Calculated properties

crystal; system; theory; remark; F 1s core-level binding energy (CLBE, from the surface's pre-adsorption vacuum level, aligned to one measured peak) [eV]
amorphous Al2O3 with 7.2 F per nm²; "surface F atom (bonded to Al; accepting an H bond from O; 0.4 Å above the adsorbate-free surface's top heavy atom) beside intact adsorbed H2O, coverage 0.90 per nm²"; r2SCAN ΔSCF on r2SCAN+rVV10 geometries; "its lab check passed, but had no case like this; one small patch, and a learned potential made the glass; the surface is metastable, as it has a lower form; a bond of the surface opens"; 691.64
fluorinated monoclinic HfO2(-111), with 18.3 F per nm²; "surface F atom (bonded to Hf; 0.5 Å below the adsorbate-free surface's top heavy atom) beside intact adsorbed HCOOH, coverage 0.76 per nm²"; r2SCAN ΔSCF on r2SCAN+rVV10 geometries; "its lab check passed, but had no case like this; the surface is metastable, as it has a lower form; a bond of the surface opens"; 691.15
dehydrated amorphous SiO2 with strained, exposed Si sites and 1.4 free OH/nm²; F atom (bonded to Si of the surface) of reacted SiF4 (split into F3Si (on O) and F (on Si)), coverage 0.69 × 10¹⁴ cm⁻²; HSE06 ΔSCF on r2SCAN+rVV10 geometries; "its lab check passed, but had no case like this; one small patch, and a learned potential made the glass; the surface is metastable, as it has a lower form; other products may be lower"; 692.73